2H-aluminum nitride, platinum atom occupying an aluminum lattice site (PtAl), net magnetization 2 μB (q = +1), 3 μB (q = 0); HISS (remark: such values missed their lab check); lattice relaxation energy in charge state +1, starting from the relaxed structure of charge state 0 0.80 eV; Huang–Rhys factor in charge state +1, starting from the geometry of charge state 0 28; effective phonon energy at charge +1, +1/0 configuration coordinate 23 meV; lattice relaxation energy in charge state 0, starting from the relaxed structure of charge state +1 0.96 eV; Huang–Rhys factor in charge state 0, starting from the geometry of charge state +1 31; effective phonon energy at charge 0, +1/0 configuration coordinate 26 meV
cubic nickel disilicide (Fm-3m, #225), neutral nickel vacancy defect (VNi); optB86b-vdW on r2SCAN geometries (remark: not checked against measurements); formation energy referenced to bulk Ni 2.18 eV
NiSi (Pnma), Ge-O pair (Ge on Si's site and O off-centre on a vacant Ni site), MnP type structure, 96-site supercell; PBEsol on rescaled r2SCAN geometries (remark: not checked against measurements; may include binding to the vacancy beside O; only an order of magnitude, with no vibrational entropy); log10 of the equilibrium association constant K = [XY]/([X][Y]) in dilute solution at 100 °C (pair and free-solute concentrations per host atom) 4.0; log10 of the equilibrium association constant K = [XY]/([X][Y]) in dilute solution at 400 °C (pair and free-solute concentrations per host atom) 2.5
amorphous In2O3, In atom (bonded to 5 O; to 4 O without the defect; 2.87 Å from the defect) at interstitial H (charge -1; as a hydroxyl; nearest metals In at 2.5 Å, In at 2.7 Å, In at 2.8 Å, In at 2.9 Å and In at 2.9 Å); LAK on r2SCAN geometries (remark: such values missed their lab check, which had only other elements; a learned potential made the glass; it may ionize in a larger cell; metals trap two of the electrons, and in HSE06 such forms are almost never as stable as charge +1; includes a lasting rearrangement of the glass); indium-115 quadrupolar coupling C_Q 327 MHz
Si(100)-p(2×2) + 1.7 I/nm², adsorbed on the bare buckled-dimer surface, reaction 1/2 I2(g) → I(surface), cell area 1.18 nm²; rev-vdW-DF2//r2SCAN+rVV10 (remark: r2SCAN+rVV10 missed its lab check on metals); mean energy of reaction for building up this coverage from zero -1.86 eV
alpha-quartz silica, aluminum atom occupying a silicon lattice site paired with a fluorine atom occupying an oxygen lattice site (AlSi–FO), global-minimum configuration found for each charge state; HSE (remark: the supercell may bias an open shell's anisotropy; not checked against measurements); change in formation energy per unit tensile biaxial strain in the (001) plane for charge state +1 with the Fermi level at the valence band maximum -45 meV/%; rate of change of the formation energy with uniaxial-stress tensile strain along [100], q = +1, Fermi energy at the valence band edge, lowest value over orientations -44 meV/%; maximum strain derivative of the defect formation energy over orientations, uniaxial tension along [100], charge state +1, Fermi level at the VBM 4 meV/%
amorphous gallium-zinc oxide (2:1 Ga:Zn), Ga atom (bonded to 4 O; 3.26 Å from the defect) at an O vacancy holding two H (charge +2; as one H on metal and a hydroxyl; the missing O was bonded to 2 Ga and 2 Zn; nearest metals Ga at 1.7 Å, Ga at 2.3 Å, Zn at 2.4 Å, Zn at 2.5 Å and Ga at 3.5 Å); r²SCAN (remark: not checked against measurements; a learned potential made the glass; without the cell's charged background, about 0.2 eV higher per unit of positive charge; with the core hole its sign may differ); Ga 1s BE shift (initial state only) vs. mean Ga BE of the defect-free film -0.08 eV; Ga 1s binding energy shift in the initial-state approximation, relative to the same atom without the defect 0.10 eV
gaseous Zn2(C17H32N3)2(Et)2 in the saturated vapor over solid Zn2(C17H32N3)2(Et)2 (C17H32N3 has SMILES CCN(CC)C(=NC1CCCCC1)[N-]C1CCCCC1), molecular crystal, space group P-1; PBE0-D4//rev-vdW-DF2 (remark: the same calculation in rev-vdW-DF2 missed its lab check on differences between like compounds; melting and decomposition are ignored; this method overstates metal-organics' vapor pressures, on average over tenfold; a very soft mode may overstate the entropy and pressure); yi at T_sat(1 Torr) 0.019
H-covered 3C-SiC(001)-2×1, reaction NH3(g) + H* → NH2* + H2(g) (exchange with a surface group; the two bonds swap partners) at a surface Si atom, 1.52 nm² cell; transition-state theory on RPBE//r2SCAN+rVV10 (remark: not checked against measurements); decadic logarithm of the rate per available site in 1/s, from the gas phase over the barrier, at 1 Torr and 1100 °C -4.9; decadic logarithm of the rate per available site in 1/s, from the gas phase over the barrier, at 1 Torr and 1350 °C -3.7; decadic logarithm of the rate per available site in 1/s, from the gas phase over the barrier, at 1 Torr and 1600 °C -2.9
the reaction Ir(cod)(Cp)* + O* → Ir(cyclo[CH2CH2CHCHCH2CHCHCH])(Cp)* + OH* on Ir(100), cod: 1,5-cyclooctadiene; harmonic transition-state theory on optB88-vdW//rev-vdW-DF2 (remark: the same calculation in rev-vdW-DF2 missed its lab check on barriers); base-10 logarithm of the per-site forward rate constant in s⁻¹ at 200 °C and unit coverages -1.0; base-10 logarithm of the per-site forward rate constant in s⁻¹ at 300 °C and unit coverages 1.4; base-10 logarithm of the per-site forward rate constant in s⁻¹ at 400 °C and unit coverages 3.1
hexagonal titanium diboride (P6/mmm, #191), vacancy-assisted gold migration, substitutional on the Ti site, paired with V_Ti; r²SCAN; net Bader charge of the Au atom in the transition state -0.33 e; Au magnetic moment at the saddle point 0 Bohr magnetons; saddle-point relaxation volume 10.4 Å³; nearest gold-boron distance at the transition state 2.25 Å; nearest gold-titanium distance at the transition state 2.64 Å
cubic cobalt (Fm-3m, #225), A-type step on the (111) surface, unreconstructed monolayer-high step modeled by a (557) vicinal slab with 12.0 Å terraces, at the Co site having 7 neighbors within a radius of 2.94 Å; GGA-PBEsol; outward displacement from the bulk position normal to the vicinal surface -0.11 Å; mean bond-length relaxation (d − d_bulk)/d_bulk -1.9 %; centroid of the occupied d-projected DOS with respect to EF -2.03 eV; local magnetic moment 1.82 Bohr magnetons
bare RuO2(110), ordered monolayer of the sulfonic acid C6H6O3S (R-SO3H → RSO3* + H*, R = phenyl, H* on a surface anion), 5.1 molecules per nm², 2 per cell; rev-vdW-DF2 (remark: not checked against measurements; r2SCAN+rVV10's magnetism here may be an artefact; not every molecule is bonded to the surface; without spin, though the layer may be magnetic); monolayer formation energy per molecule from the uncoated substrate and the vapor (negative values favorable) -1.77 eV; grafting energy per unit area from the vapour onto the ungrafted surface (negative = favourable) -9.0 eV/nm²
Zn vacancy with added 2 H near the interface of amorphous Al2O3 on ZnO(11-20), within ZnO, 2.3 Å from interface no. 1; r²SCAN (remark: one site in one model; a metastable level in HSE06; the same calculation in HSE06 missed its lab check); (+2/+1) charge transition level above the VBM of ZnO 0.08 eV
interstitial O in the Cu(100) subsurface, 3 O adatoms per cell (5.1 nm⁻²), the most weakly bound one moved to its preferred subsurface site no deeper than 2.15 Å while the rest remain adsorbed; BEEF-vdW on rescaled rev-vdW-DF2 geometries (remark: the same calculation in rev-vdW-DF2 missed its lab check on pure metals); E − E(O on surface) 1.06 eV
hexagonal vanadium aluminum carbide (P6_3/mmc, #194), beryllium atom occupying a carbon lattice site (Be_C); PBEsol on r2SCAN geometries (remark: not checked against measurements); dissolution energy of Be with bulk Be and diamond as reference states 3.29 eV